When a Zn atom (bonded to 4 O; 3.99 Å from the defect) at an O vacancy (charge +2; the missing O was bonded to 1 Ga and 2 Zn; nearest metals Zn at 1.8 Å, Zn at 1.8 Å, Ga at 2.9 Å, Zn at 3.1 Å and Zn at 3.5 Å) in amorphous Ga-Zn oxide (Ga:Zn = 1:5) is calculated with LAK on r2SCAN geometries (remark: such values missed their lab check; a learned potential made the glass), the quadrupole coupling C_Q of ⁶⁷Zn is -26.4 MHz. When the dissociation of adsorbed WCl5 into adsorbed WCl4 and Cl on I-covered, Si-terminated tetragonal WSi2(112) (5.6 I nm⁻²) (supercell area of 1.24 nm²) is calculated with rev-vdW-DF2 (remark: this method missed its lab check on clean surfaces' barriers; the surface itself rearranges; the layer rearranges into a higher form than its reference, and a lower one may exist; the layer has a lower arrangement that the search missed; may include a further rebuilding of the surface), the activation barrier from the adsorbed reactant is 0.24 eV.